Simulation summary

- OH-terminated a-Ta₂O₅ with 3.1 HCl/nm² adsorbed (rearranged structure), simulation cell with a 1.27 nm² cross-section parallel to the surface: r²SCAN+rVV10 (remark: one patch of a glass that a learned potential made; the starting surface has a lower form) number of broken back bonds in the cell 0
- reaction Rh(cod)(Cp)* → Rh(cod)* + (Cp)* on Rh(100), cod: 1,5-cyclooctadiene: r²SCAN+rVV10//rev-vdW-DF2 (remark: the same calculation in rev-vdW-DF2 missed its lab check; the path may rise further; only an estimate, as no saddle converged) activation barrier from the adsorbed reactant 0.73 eV, energy of the transition state relative to the gas-phase reactant -1.68 eV
- (2×1)-reconstructed Ge(100) surface with one Ge–OH and one Ge–H per dimer, all Ge–OH on the same side of the row, surface Ge atom (bonded to O and 2 Ge, and to F of the adsorbate; 1.7 Å below the adsorbate-free surface's top heavy atom) beside reacted XeF2 (split into Xe (with no bond to the surface) and 2 × F (on Ge)), coverage = 0.78/nm2: r²SCAN+rVV10 (remark: other products may be lower) bond length Ge-O 1.78 Å, shortest bond length Ge-Ge 2.41 Å, longest bond length Ge-Ge 2.43 Å, bond length Ge-F (to the adsorbate) 1.79 Å
- bimolecular gas-phase exchange Ti(CH₃)₃Br + Al(CH₃)₃ → Ti(CH₃)₄ + Al(CH₃)₂Br: r²SCAN-D4//ωB97X-D3(BJ) (remark: not checked against measurements) reaction enthalpy at 298 K 32.6 kJ/mol
- BN [F-43m], C on B's site next to a vacancy of B, charge +1, spin 3/2, about Cs symmetry, nucleus: B with 4 N at 1.52 to 1.59 Å, 4.08 Å from the atom with the most spin, mean of 2 alike: r²SCAN on HSE06 geometries (remark: in a test radical the isotropic part was over 25% off the all-electron value) isotropic ¹¹B hyperfine coupling a -7.57 MHz, axial ¹¹B hyperfine coupling b (A∥ = a + 2b) 1.01 MHz
- C [Fd-3m], O on C's site next to O on C's site, charge -1, spin 1/2, about Cs symmetry, nucleus: C with 3 C at 1.46 to 1.47 Å, 4.36 Å from the atom with the most spin: r²SCAN on HSE06 geometries net spin on the atom (in its Voronoi cell) 0.082 electrons
- interstitial H beneath the Si-terminated C49-TiSi₂(021) surface, axes a < c < b, the most weakly bound atom of an adsorbed layer of 9.8 H atoms/nm² (8 per cell), with the others left on the surface, most stable site 2.37 to 4.73 Å deep: RPBE on rescaled rev-vdW-DF2 geometries (remark: the same calculation in rev-vdW-DF2 missed its lab check on pure metals; the real surface would probably be partly covered by its own adatoms; metastable, as a structure with another adatom moved lies lower) energy relative to H on the surface 1.20 eV
- α-cristobalite SiO2(101) with 4.9 single silanols per nm², reaction O-Mn(iPr-amd)* + H2O → O-Mn(OH)* + HiPr-amd (co-reactant's ligand exchange; following O-H* + Mn(iPr-amd)2 → O-Mn(iPr-amd)* + HiPr-amd; the grafted Mn is bonded to one O and one OH of the surface; iPr-amd = N,N'-diisopropylacetamidinato), 1.63 nm² cell: rev-vdW-DF2//r²SCAN+rVV10 (remark: not checked against measurements) adsorption energy before reaction (negative if bound) -0.78 eV, reaction energy (from the separated reactants to the separated products) 0.57 eV, reaction energy (from the separated reactants to the separated products, at the best site found) 0.42 eV, reaction energy (from the separated reactants to the adsorbed products, before desorption) -1.00 eV, desorption energy of the gaseous product 1.58 eV
- a-In–Ga–Zn–O with cation ratio In:Ga:Zn = 3:1:2, O atom (bonded to 1 In, 1 Ga and 2 Zn; 3.51 Å from the defect) at interstitial H (charge -1; as a hydroxyl; nearest metals Ga at 2.4 Å, Ga at 2.5 Å, In at 2.6 Å, In at 2.7 Å and Zn at 3.2 Å): r²SCAN (remark: such values missed their lab check; a learned potential made the glass; it may ionize in a larger cell; metals trap two of the electrons, and in HSE06 such forms are almost never as stable as charge +1) quadrupole coupling C_Q of ¹⁷O 1.70 MHz, field-gradient asymmetry η 0.07
- regular (non-defect) O atom near the interface of an amorphous Al₂O₃ overlayer on SnO(001), 2.7 Å into the amorphous Al2O3 from interface 1, total charge +1, reaction: O-H → H on another O, sought towards the channel's middle: r²SCAN+rVV10 + transition-state theory with a kT/h prefactor (remark: one path at one site in one model; not checked against measurements) log10 of the zero-point-corrected forward rate per second (at 125 °C) 5.4, log10 of the zero-point-corrected forward rate per second (at 400 °C) 8.7, log10 of the zero-point-corrected reverse rate per second (at 125 °C) -12.5, log10 of the zero-point-corrected reverse rate per second (at 400 °C) -1.9
- CH₃CH₂C* → CH₃CHC* + H* on η2-CuAl(001) (Al/Cu-terminated, axis convention b < c < a): RPBE//rev-vdW-DF2 activation barrier from the adsorbed reactant 1.20 eV
- aluminum and phosphorus co-doped tetragonal-phase HfO₂ (P42/nmc), at 9.38% and 9.38% of cation sites, respectively, no applied stress, one SQS realization with cell contents Hf₂₆Al₃P₃O₆₄: r²SCAN+rVV10 (remark: not checked against measurements; the tetragonal cell is distorted, and is tetragonal only on average) computed band gap (counting any defect levels) 4.70 eV
- diamond cubic Si [Fd-3m], Au on Si's site next to Sb on Si's site, charge 0, spin 1, about C3v symmetry, nucleus: Si with 4 Si at 2.35 to 2.37 Å, 3.83 Å from the atom with the most spin, mean of 6 alike: HSE (remark: the ground state is unsure; the isotropic part lacks core polarization) principal ²⁹Si hyperfine value (smallest in size) -5.10 MHz, principal ²⁹Si hyperfine value (middle in size) -5.48 MHz, principal ²⁹Si hyperfine value (largest in size) -11.5 MHz
- Si-doped GaP (F-43m, 3.9×10²⁰ cm⁻³, 1.56% of Ga sites substituted), neutral dopants in a periodic supercell, undoped r2SCAN lattice parameters, without SOC: LAK on r²SCAN geometries (remark: not checked against measurements) Fermi level above the conduction band edge (undoped host with as many electrons in rigid bands) 0.138 eV, density of states at the Fermi level (undoped host with as many electrons in rigid bands) 4.5e+21 per eV per cm³
- theta-Al₂O₃, nearest-neighbor V_O–Hᵢ pair, charge 0, spin 1/2, on the O site with 3 Al at a mean 1.79 Å, about Cs symmetry, nucleus: O with 3 Al at 1.76 to 1.86 Å, 1.76 Å from the atom with the most spin, mean of 2 alike: DD-PBE0 on HSE06 geometries (remark: this charge is never the stable one) isotropic ¹⁷O hyperfine coupling a -47.9 MHz, axial ¹⁷O hyperfine coupling b (A∥ = a + 2b) -5.37 MHz, quadrupole coupling eQVzz/h of ¹⁷O 2.71 MHz, net spin on the atom (in its Voronoi cell) 0.040 electrons
- Σ9 (221)[11̄0] symmetric tilt GB in fcc Cu with substitutional Pb, one lead atom for every 0.39 nm² of grain boundary, elongated normal to it at 0 K with transverse dimensions constrained, 80-site bicrystal of least width 5.1 Å, boundaries separated by 12 Å, strain based on the clean bicrystal's length, positive values tensile: GGA-PBEsol (remark: not fully relaxed) normal stress (at 21% strain) 10.2 GPa